PBE0-D3(BJ)//ωB97X-D3(BJ) predicts that gaseous AlCl(NH3) (name: amminechloroaluminium) (remark: not checked against measurements; the ion is at best metastable) has an anion vertical detachment energy (the anion is in loosely held pieces) of 0.54 eV.
CCSD(T)//ωB97X-D3(BJ) predicts that gaseous Zr(NMe2)(OH) (name: (dimethylamido)(hydroxo)zirconium) (remark: not checked against measurements) has an anion vertical detachment energy of 0.70 eV.
PBE0-D3(BJ)//ωB97X-D3(BJ) predicts that gaseous InMeF(dmp) (name: (3-dimethylaminopropyl)fluoro(methyl)indium) (remark: not checked against measurements; the ion is at best metastable) has an anion vertical detachment energy (the anion is rearranged) of 1.00 eV.
B2GP-PLYP-D3(BJ)//ωB97X-D3(BJ) predicts that gaseous Co(PF3)2 (name: bis(trifluorophosphine)cobalt) (remark: not checked against measurements; a ground state's spin is unsure; spin-contaminated) has an anion vertical detachment energy of 1.41 eV.
r²SCAN-D4//ωB97X-D3(BJ) predicts that gaseous SiPhF3 (name: trifluoro(phenyl)silane) (remark: not checked against measurements; the ion is at best metastable) has an anion vertical detachment energy of 0.34 eV.
r²SCAN-D4//ωB97X-D3(BJ) gives gaseous InMe3(NH3) (name: amminetrimethylindium) (remark: not checked against measurements; the ion is at best metastable) an anion vertical detachment energy (the anion is in loosely held pieces) of 1.21 eV.
ωB97M-V//ωB97X-D3(BJ) predicts that gaseous IrO(OH) (name: hydroxooxoiridium) (remark: not checked against measurements; spin-contaminated) has an anion vertical detachment energy of 2.35 eV.
ωB97M-V//ωB97X-D3(BJ) gives gaseous SeCl(NMe2) (name: chloro(dimethylamido)selenium) (remark: not checked against measurements; spin-contaminated) an anion vertical detachment energy (the anion is in loosely held pieces) of 4.14 eV.